Calculations on ordered Hf<sub>0.5</sub>Ti<sub>0.5</sub>WMo (space group Imm2) (keeping the HfZrW<sub>2</sub>Mo<sub>2</sub> lattice) with DFT (LDA) yield a calculated band gap of 0.00 eV. Calculations on ordered Hf<sub>0.75</sub>Zr<sub>0.25</sub>O<sub>2</sub> (space group Amm2) (uniaxial strain ∥ [010]: -1.6%) with DFT-PBEsol yield a mean electron effective mass of 0.87 m_e. Calculations on bcc Au with r2SCAN+rVV10 yield a mean Fermi velocity of 14.70 10⁵ m/s, an elastic constant C11 of 153.8 GPa, an elastic constant C12 of 163.3 GPa and an elastic constant C44 of 60.73 GPa. Calculations on ordered Sn<sub>0.5</sub>Ge<sub>0.5</sub> (space group Imm2) with optB88-vdW yield a calculated band gap of 0.00 eV.